polar orthorhombic (Pca21) ZrO2 with Ti on 18.8% of the cation sites, stress-free, one quasi-random Zr26Ti6O64 cell, lowest unconstrained path found for polarization reversal in 32 formula units / r2SCAN+rVV10 (remark: the saddle is unconfirmed) / cell volume per cation at the saddle point: 33.48 Å^3 / computed energy band gap (at the transition state): 3.42 eV
antipolar orthorhombic (Pbca) ZrO2 with Si on 6.25% of the cation sites, with the dopants filling adjacent cation planes in turn, normal to the polar phase's c axis, stress-free, Zr30Si2O64 cell / r2SCAN+rVV10 / volume per cation: 33.68 Å^3
polar o-Hf0.5Zr0.5O2 with 6.25% of the cations replaced by Ge, (001) film at +1% biaxial strain, one quasi-random Hf15Zr15Ge2O64 cell, uniform polarization reversal with oxygen crossing the cation planes, through Pbcm / r2SCAN+rVV10 / cell volume per cation at the saddle point: 32.86 Å^3 / computed energy band gap (at the transition state): 3.84 eV
Ba-doped antipolar orthorhombic Pbca ZrO2 with 3.12% Ba on the cation sites and 1.56% charge-compensating O vacancies on the O sites, stress-free, one quasi-random Zr31BaO63 cell / r2SCAN+rVV10 / volume per cation: 34.02 Å^3
Y,Ce-codoped polar orthorhombic (Pca2_1) ZrO2 with Y on 12.5% and Ce on 6.25% of the cation sites and compensating vacancies on 3.12% of the O sites, stress-free, one quasi-random Zr26Y4Ce2O62 cell, lowest unconstrained path found for polarization reversal in 32 formula units / r2SCAN+rVV10 (remark: the polar phase is strongly distorted) / cell volume per cation at the saddle point: 34.87 Å^3 / computed energy band gap (at the transition state): 2.11 eV
Mg-substituted polar orthorhombic HfO2 with Mg on 3.12% of cation sites and 1.56% of the O sites vacant to compensate it, stress-free, one quasi-random Hf31MgO63 cell, lowest unconstrained path found for polarization reversal in 32 formula units / r2SCAN+rVV10 / cell volume per cation at the saddle point: 32.85 Å^3 / computed energy band gap (at the transition state): 4.32 eV
Y-doped wurtzite GaN with Y on 16.7% of cation sites, (0001) film at 0% biaxial strain, one quasi-random Ga40Y8N48 cell, lowest unconstrained path found for polarization reversal in 48 formula units / r2SCAN+rVV10 / cell volume per cation at the saddle point: 25.00 Å^3 / saddle-point c/a ratio: 1.630 / computed energy band gap (at the transition state): 2.02 eV
(Mg, Zr)-codoped w-AlN with Mg on 8.33% and Zr on 8.33% of cation sites, stress-free, one quasi-random Al40Mg4Zr4N48 cell / r2SCAN+rVV10 / volume per cation: 21.83 Å^3 / axial ratio: 1.576 / average internal cell parameter u, in units of c: 0.3864
wurtzite Al0.67Sc0.33N with Ga on 8.33% of the cation sites, (0001) film at +3% biaxial strain, one quasi-random Al28Sc16Ga4N48 cell / r2SCAN+rVV10 / volume per cation: 23.54 Å^3 / axial ratio: 1.428 / average internal cell parameter u, in units of c: 0.4149 / average biaxial film stress σ_f (compressive negative): 7.4 GPa
wurtzite AlN with Sc on 50% of the cation sites, (0001) film at +2% biaxial strain, one quasi-random Al24Sc24N48 cell, uniform polarization reversal through the layered hexagonal structure / r2SCAN+rVV10 / cell volume per cation at the saddle point: 22.65 Å^3 / saddle-point c/a ratio: 1.271 / computed energy band gap (at the transition state): 1.35 eV
wurtzite ZnO with Mg on 16.7% of the cation sites, (0001) film at +1% biaxial strain, one quasi-random Zn40Mg8O48 cell, lowest unconstrained path found for polarization reversal in 48 formula units / r2SCAN+rVV10 / cell volume per cation at the saddle point: 23.90 Å^3 / saddle-point c/a ratio: 1.587 / computed energy band gap (at the transition state): 1.63 eV
(Mg, Ti)-codoped w-GaN with Mg on 12.5% and Ti on 12.5% of cation sites, stress-free, one quasi-random Ga36Mg6Ti6N48 cell, lowest unconstrained path found for polarization reversal in 48 formula units / r2SCAN+rVV10 / cell volume per cation at the saddle point: 23.69 Å^3 / saddle-point c/a ratio: 1.623 / computed energy band gap (at the transition state): 2.02 eV
P42/nmc-phase ZrO2 whose cation sites are 12.5% Y and whose O sites are 3.12% vacant, the vacancies compensating the dopant, clamped to the polar phase's (111) plane at -2% biaxial strain, in its own lowest orientation, one quasi-random Zr28Y4O62 cell / r2SCAN+rVV10 / volume per cation: 33.62 Å^3 / average biaxial film stress σ_f (compressive negative): -2.7 GPa
Hf0.5Zr0.5O2 in the tetragonal P42/nmc phase with 6.25% titanium substitution on the cation sublattice, clamped to the polar phase's (001) plane at +1% biaxial strain, in its own lowest orientation, one quasi-random Hf15Zr15Ti2O64 cell / r2SCAN+rVV10 (remark: the tetragonal cell is distorted, and is tetragonal only on average) / volume per cation: 33.84 Å^3 / average biaxial film stress σ_f (compressive negative): 1.5 GPa
wurtzite AlN with Dy on 16.7% of the cation sites, stress-free, one quasi-random Al40Dy8N48 cell, lowest unconstrained path found for polarization reversal in 48 formula units / r2SCAN+rVV10 (remark: 4f levels left out) / cell volume per cation at the saddle point: 23.19 Å^3 / saddle-point c/a ratio: 1.581 / computed energy band gap (at the transition state): 3.49 eV
tetragonal ZrO2 (P42/nmc) doped with nitrogen on 3.12% of the anion sites, charge-balanced by oxygen vacancies on 1.56% of the O sites, clamped to the polar phase's (111) plane at -2% biaxial strain, in its own lowest orientation, Zr32O61N2 cell / r2SCAN+rVV10 / volume per cation: 33.33 Å^3 / average biaxial film stress σ_f (compressive negative): -2.9 GPa
(B, Gd)-codoped w-AlN with B on 4.17% and Gd on 4.17% of cation sites, stress-free, one quasi-random Al44B2Gd2N48 cell / r2SCAN+rVV10 / volume per cation: 20.90 Å^3 / axial ratio: 1.601 / average internal cell parameter u, in units of c: 0.3815
polar o-HfO2 with 3.12% of the cations replaced by Te, stress-free, one quasi-random Hf31TeO64 cell / r2SCAN+rVV10 / volume per cation: 33.27 Å^3 / average anion off-centering along the polar direction, relative to the fluorite sites: 0.282 Å
V,N-codoped polar orthorhombic Hf0.5Zr0.5O2 (Pca2₁) with V on 6.25% of cation sites and N on 3.12% of anion sites, stress-free, one quasi-random Hf15Zr15V2O62N2 cell, uniform polarization reversal through the tetragonal structure / r2SCAN+rVV10 / cell volume per cation at the saddle point: 33.64 Å^3 / computed energy band gap (at the transition state): 2.39 eV
zinc blende GaN with Zn on 25% of the cation sites and Hf on 25% of the cation sites, stress-free, one quasi-random Ga24Zn12Hf12N48 cell / r2SCAN+rVV10 / volume per cation: 24.69 Å^3
(Ca, Ti)-codoped w-Al0.75Sc0.25N with Ca on 8.33% and Ti on 8.33% of cation sites, stress-free, one quasi-random Al28Sc12Ti4Ca4N48 cell / r2SCAN+rVV10 / volume per cation: 23.69 Å^3 / axial ratio: 1.517 / average internal cell parameter u, in units of c: 0.3979
antipolar orthorhombic (Pbca) Hf0.5Zr0.5O2 with Ti on 12.5% of the cation sites, stress-free, one quasi-random Hf14Zr14Ti4O64 cell / r2SCAN+rVV10 / volume per cation: 32.57 Å^3
polar o-ZrO2 with 6.25% of the cations replaced by Ce, (111) film at -1% biaxial strain, one quasi-random Zr30Ce2O64 cell / r2SCAN+rVV10 / volume per cation: 34.02 Å^3 / average anion off-centering along the polar direction, relative to the fluorite sites: 0.283 Å / average biaxial film stress σ_f (compressive negative): -3.6 GPa
wz-GaN with Si and compensating vacancies on 6.25% and 2.08% of the cation lattice sites, respectively, stress-free, one quasi-random Ga44Si3N48 cell / r2SCAN+rVV10 / volume per cation: 22.30 Å^3 / axial ratio: 1.630 / average internal cell parameter u, in units of c: 0.3766